DFT results

r2SCAN+U and HSE06 run on triclinic Co₂GeF₈ (P1̄) finished: vibrational frequency with the highest IR intensity = 586 cm⁻¹, integrated IR intensity (strongest peak) = 451 km/mol, total intensity of the IR-active modes = 2780 km/mol, highest LO frequency of the IR-active modes = 690 cm⁻¹